Calculations on CHOH coadsorbed with EtCp on Ir(211) (EtCp preadsorbed at 1.6 nm⁻²) (supercell area of 1.82 nm²) with optB88-vdW//rev-vdW-DF2 (remark: the same calculation in rev-vdW-DF2 missed its lab check on clean surfaces) yield a formation energy (gas-phase references: CH4, H2O, H2) of 0.42 eV.